lanarkite-type dilead molybdate by r2SCAN -> avg. on-site spring constant k of Pb 112 N/m, avg. on-site spring constant k of Mo 944 N/m, avg. on-site spring constant k of O 208 N/m
Cu₈Ga₂Al (C2/m) by r2SCAN -> avg. on-site spring constant k of Cu 101 N/m, avg. on-site spring constant k of Ga 114 N/m, avg. on-site spring constant k of Al 122 N/m
RbPd2F5 (Imma) by r2SCAN -> avg. on-site spring constant k of Rb 27 N/m, avg. on-site spring constant k of Pd 306 N/m, avg. on-site spring constant k of F 114 N/m
LaAl₃(BO₃)₄ (R32) by r2SCAN -> avg. on-site spring constant k of La 238 N/m, avg. on-site spring constant k of Al 301 N/m, avg. on-site spring constant k of B 632 N/m, avg. on-site spring constant k of O 368 N/m
KV₂SbO₈ (Pnma) by r2SCAN -> avg. on-site spring constant k of K 26 N/m, avg. on-site spring constant k of V 803 N/m, avg. on-site spring constant k of Sb 563 N/m, avg. on-site spring constant k of O 265 N/m
La₇GdO₁₂ (I2₁2₁2₁) by r2SCAN -> avg. on-site spring constant k of La 200 N/m, avg. on-site spring constant k of Gd 210 N/m, avg. on-site spring constant k of O 115 N/m
vanadyl trifluoride (VOF₃) (P2₁/c) by r2SCAN+rVV10 -> avg. on-site spring constant k of V 701 N/m, avg. on-site spring constant k of O 310 N/m, avg. on-site spring constant k of F 176 N/m
Li2Ca2Si2O7 (P6122) by r2SCAN -> avg. on-site spring constant k of Li 81 N/m, avg. on-site spring constant k of Ca 137 N/m, avg. on-site spring constant k of Si 745 N/m, avg. on-site spring constant k of O 288 N/m
CaGaAlSe₄ (P4/nbm) by r2SCAN+rVV10 -> avg. on-site spring constant k of Ca 42 N/m, avg. on-site spring constant k of Ga 176 N/m, avg. on-site spring constant k of Al 164 N/m, avg. on-site spring constant k of Se 123 N/m
chromyl fluoride (CrO₂F₂) (P2₁/c) by r2SCAN+rVV10 -> avg. on-site spring constant k of Cr 898 N/m, avg. on-site spring constant k of O 335 N/m, avg. on-site spring constant k of F 167 N/m
CrSiAsO (Pmc2₁) by r2SCAN -> avg. on-site spring constant k of Cr 176 N/m, avg. on-site spring constant k of Si 275 N/m, avg. on-site spring constant k of As 162 N/m, avg. on-site spring constant k of O 263 N/m
CaAsP (Pm) by r2SCAN -> avg. on-site spring constant k of Ca 77 N/m, avg. on-site spring constant k of As 128 N/m, avg. on-site spring constant k of P 119 N/m